Q: What does LAK on r²SCAN geometries give for a Zn atom (bonded to 4 O at 1.92 to 2.09 Å) in underdense amorphous InGaZnO4 of density 5.24 g/cm³ (melt-quench model no. 1, without defects) (remark: such values missed their lab check; a learned potential made the glass)?
A: The nuclear quadrupole coupling constant C_Q of ⁶⁷Zn is 31.1 MHz.